compound & space group & functional & remark & result \\
\hline
Sc6As2SeS3 & C2/m, no. 12 & r2SCAN meta-GGA & - & lightness in the CIE L*a*b* color space 55; a* value -2; CIE b* -5; metric chroma C*ab 5 \\
Y3PdIn3Si2 & P-62m, no. 189 & r2SCAN meta-GGA & - & ρλ along the worst axis 30.7 ×10⁻¹⁶ Ω m² \\
Hf3Pd2AuAl3 & P-62m, no. 189 & r2SCAN meta-GGA & - & computed band gap Eg 0.00 eV \\
RbNaTaBr6 & P-31c, no. 163 & r²SCAN+rVV10 & - & average Bader charge of Rb 0.86 e; average Bader charge of Na 0.87 e; average Bader charge of Ta 2.09 e; average Bader charge of Br -0.64 e \\
La6Ag5Al & Cmmm, no. 65 & r2SCAN meta-GGA & - & number of electrons in occupied 5d states per La atom 2.2; barycentre of the filled part of the La 5d band referenced to the Fermi energy -1.76 eV; number of electrons in occupied 4f states per La atom 0.1; barycentre of the filled part of the La 4f band referenced to the Fermi energy -1.41 eV; number of electrons in occupied 4d states per Ag atom 9.7; barycentre of the filled part of the Ag 4d band referenced to the Fermi energy -5.07 eV \\
Cu2Ag5Zn4 & C2/m, no. 12 & r2SCAN meta-GGA & - & computed band gap Eg 0.00 eV \\
Sc3Ir2Ga9 & Immm, no. 71 & r2SCAN meta-GGA & - & average volume per atom 16.4 Å^3/atom \\
LiBiSnTe3 & P3m1, no. 156 & HSE06 hybrid DFT & - & computed minimum direct band gap 0.81 eV; computed SOC-corrected band gap 0.08 eV; computed direct band gap with SOC 0.19 eV \\
CsCaTbCl6 & P312, no. 149 & r²SCAN+rVV10 & - & energy spacing of the two uppermost valence bands 0.00 eV \\
LaCuAl & P-62m & r2SCAN meta-GGA & metallic, and in good metals electrons carry most of the heat & electronic thermal conductivity from the Wiedemann–Franz law at 300 K 6.6 W/(m·K); Pugh's ductility index (B/G) 2.50; longitudinal sound velocity vL 3.99 km s⁻¹; transverse sound velocity 2.04 km s⁻¹; average sound speed v_avg 2.28 km s⁻¹; Debye temperature TD 245 K; glass limit of κ_lat 0.58 W/(m·K) \\
BaCa2CdS4 & Cmcm & r²SCAN+rVV10 & - & Vzz at the Ba nucleus -3.51 ×10²¹ V/m²; EFG asymmetry parameter η at the Ba site 0.03; magnitude of the Ba quadrupole coupling constant 20.0 MHz; highest ν_NQR(Ba) 10.0 MHz; Vzz at the Ca nucleus 1.64 ×10²¹ V/m²; EFG asymmetry parameter η at the Ca site 0.15 \\
SrIrGa & P-6m2 & r2SCAN meta-GGA & - & formation energy from the elements -0.55 eV/atom \\
CuSb2Xe2F16 & P21/c, no. 14 & HSE06 hybrid DFT & - & computed minimum direct band gap 4.19 eV; computed SOC-corrected band gap 4.19 eV \\
Ca4AgAu3 & I4/mmm, no. 139 & r2SCAN meta-GGA & - & number of electrons in occupied 4d states per Ag atom 9.9; barycentre of the filled part of the Ag 4d band referenced to the Fermi energy -5.16 eV; number of electrons in occupied 5d states per Au atom 9.8; barycentre of the filled part of the Au 5d band referenced to the Fermi energy -4.72 eV \\
Y2Co3Ni & R-3m & r2SCAN meta-GGA & - & Vzz at the Ni nucleus -4.95 ×10²¹ V/m²; EFG asymmetry parameter η at the Ni site 0.00; magnitude of the Ni quadrupole coupling constant 19.4 MHz; highest ν_NQR(Ni) 9.70 MHz \\
TiNb4Zn & P4/mmm & r2SCAN meta-GGA & - & number of electrons in occupied 3d states per Ti atom 2.8; barycentre of the filled part of the Ti 3d band referenced to the Fermi energy -1.14 eV; number of electrons in occupied 4d states per Nb atom 4.4; barycentre of the filled part of the Nb 4d band referenced to the Fermi energy -1.66 eV; number of electrons in occupied 3d states per Zn atom 9.9; barycentre of the filled part of the Zn 3d band referenced to the Fermi energy -7.18 eV \\
Mg2NiRh & P4/mmm, no. 123 & r2SCAN meta-GGA & - & optical absorption per unit volume of a small spherical particle in water between 400 and 700 nm 25 μm²/μm³; optical absorption per unit volume of a small spherical particle in water between 700 and 1350 nm 4.8 μm²/μm³ \\
Gd2H4Te & R-3m, no. 166 & r2SCAN meta-GGA & - & formation energy from the elements -0.94 eV/atom \\
lanthanum diantimonide & Cmce, no. 64 & r²SCAN+rVV10 & - & number of electrons in occupied 5d states per La atom 2.2; barycentre of the filled part of the La 5d band referenced to the Fermi energy -2.24 eV; number of electrons in occupied 4f states per La atom 0.2; barycentre of the filled part of the La 4f band referenced to the Fermi energy -1.19 eV; number of electrons in occupied 5s states per Sb atom 1.6; barycentre of the filled part of the Sb 5s band referenced to the Fermi energy -8.83 eV \\
La3InSn3 & C2/m & r2SCAN meta-GGA & - & mean Bader atomic volume of lanthanum 26.4 Å^3; mean Bader atomic volume of indium 28.6 Å^3; mean Bader atomic volume of tin 35.9 Å^3 \\
LaPd4As2 & P42/mnm & r2SCAN meta-GGA & - & average Bader charge of La 1.63 e; average Bader charge of Pd -0.21 e; average Bader charge of As -0.40 e \\
La2GeRuO8 & C2, no. 5 & r2SCAN meta-GGA & - & number of electrons in occupied 4p states per Ge atom 0.9; occupied Ge 4p band center relative to the valence band maximum -4.17 eV; number of electrons in occupied 4d states per Ru atom 5.4; occupied Ru 4d band center relative to the valence band maximum -5.29 eV; number of electrons in occupied 2p states per O atom 4.8; occupied O 2p band center relative to the valence band maximum -2.99 eV \\
Dy2CdTe4 & Fd-3m, no. 227 & r²SCAN+rVV10 shifted to the HSE06 gap & 4f levels left out & static index of refraction (electronic only) 2.85; high-frequency dielectric constant 8.11; RI at 589 nm 3.30; photon energy hν at the 1 per micron onset of direct absorption 1.95 eV; computed energy difference ΔE (absorption onset minus band gap) 1.36 eV; photon energy hν at the 10 per micron onset of direct absorption 2.60 eV \\
Y3Pd5Si & Imma, no. 74 & r2SCAN meta-GGA & - & mean Bader atomic volume of yttrium 15.1 Å^3; mean Bader atomic volume of palladium 22.6 Å^3; mean Bader atomic volume of silicon 12.8 Å^3 \\